Q: What does r2SCAN give for Ac1 Ni1 O3 (Pm-3m, cubic)?
A: The bulk elastic modulus is 190 GPa.

Task: estimate the r2SCAN+rVV10 result for S1 Se2 Zr1 (P2_1/m, monoclinic).
Answer: bulk elastic modulus 40 GPa

Task: estimate the r2SCAN result for bornhardtite (Co3Se4).
Answer: bulk elastic modulus 90 GPa

Task: estimate the r2SCAN+rVV10 result for TiSe2S (P21/m).
Answer: bulk elastic modulus 39 GPa

Task: estimate the r2SCAN+U result for Fe4 In5 Mo6 Na1 O32 (P1, triclinic).
Answer: bulk elastic modulus 82 GPa

Q: What does r2SCAN give for WZ AlAs?
A: The bulk elastic modulus is 76 GPa.
Experiment gives AlAs (zincblende, F-43m) a bulk modulus of 77 GPa.

Q: What does r2SCAN give for N12 Na1 Ni2 Sr1 Ti8 (C2/m, monoclinic)?
A: The bulk elastic modulus is 207 GPa.

Task: estimate the r2SCAN result for O2 Zr1 (C2/m, monoclinic).
Answer: bulk elastic modulus 69 GPa
In experiments on O2 Zr1 (O2 Zr1 type, 7-coordinated, P21/c), the bulk modulus is 210 GPa.

Task: estimate the r2SCAN+rVV10 result for Ga1 In1 S4 Zn1 (P2_1/m, monoclinic).
Answer: bulk elastic modulus 48 GPa

Q: What does r2SCAN give for CsK4BaMg8Ga8(NO)F48·2H2O (P1, triclinic)?
A: The bulk elastic modulus is 52 GPa.

Q: What does r2SCAN give for Be3 Mn1 (P-4m2, tetragonal)?
A: The bulk elastic modulus is 115 GPa.

Q: What does r2SCAN give for Bi1 Ga1 O3 (P6_3/mmc, hexagonal)?
A: The bulk elastic modulus is 163 GPa.

Task: estimate the r2SCAN+U result for Co1 In2 Mn1 O6 (Pm, monoclinic).
Answer: bulk elastic modulus 183 GPa

Task: estimate the r2SCAN result for Be3 O7 Zr2 (P-42_1m, tetragonal).
Answer: bulk elastic modulus 200 GPa

Task: estimate the r2SCAN result for rutile FeO2.
Answer: bulk elastic modulus 138 GPa

Task: estimate the r2SCAN result for Be2 Ni1 Sc1 (R-3m, rhombohedral).
Answer: bulk elastic modulus 122 GPa

Task: estimate the r2SCAN result for Ir1 O5 Sr2 (Pnma, orthorhombic).
Answer: bulk elastic modulus 100 GPa

Q: What does r2SCAN give for Mn2CuAl (C2/m)?
A: The bulk elastic modulus is 105 GPa.

Q: What does r2SCAN give for Ta2O3 (P4/m)?
A: The bulk elastic modulus is 237 GPa.

Q: What does r2SCAN give for Rh2 Sb3 Y3 (P2_1/m, monoclinic)?
A: The bulk elastic modulus is 94 GPa.

Task: estimate the r2SCAN+rVV10 result for Al2 Mg1 Se3 Te1 (R3m, rhombohedral).
Answer: bulk elastic modulus 33 GPa

Task: estimate the r2SCAN result for ordered Hf0.5Zr1.5C (P-3m1, trigonal).
Answer: bulk elastic modulus 124 GPa

Task: estimate the r2SCAN result for Br1 Li1 O6 Sr2 (Fm-3m, cubic).
Answer: bulk elastic modulus 103 GPa

Task: estimate the r2SCAN result for As1 Co8 Mn4 P1 Si2 (P4/mmm, tetragonal).
Answer: bulk elastic modulus 226 GPa

Q: What does r2SCAN give for Nb5N6 (P63/mcm)?
A: The bulk elastic modulus is 288 GPa.

Q: What does r2SCAN give for WTc2Si (Fm-3m)?
A: The bulk elastic modulus is 304 GPa.

Task: estimate the r2SCAN result for Mn1 O1 Ru1 Zr4 (F-43m, cubic).
Answer: bulk elastic modulus 134 GPa

Q: What does r2SCAN give for Br1 Na1 O3 (R3c, rhombohedral)?
A: The bulk elastic modulus is 33 GPa.
In the lab, Br1 Na1 O3 (P213) shows a bulk modulus of 30.9 GPa (single crystal, 298 K, from single-crystal elastic constants).

Task: estimate the r2SCAN result for C1 Mn3 Mo3 (Fd-3m, cubic).
Answer: bulk elastic modulus 182 GPa

Q: What does r2SCAN give for Pt1 Sc1 Zn2 (Fm-3m, cubic)?
A: The bulk elastic modulus is 141 GPa.

Q: What does r2SCAN+rVV10 give for O4 Pb2 Sb1 Tl1 (Pmn2_1, orthorhombic)?
A: The bulk elastic modulus is 27 GPa.

Task: estimate the r2SCAN+rVV10 result for Cr1 Nb8 S8 Ta7 (P4mm, tetragonal).
Answer: bulk elastic modulus 108 GPa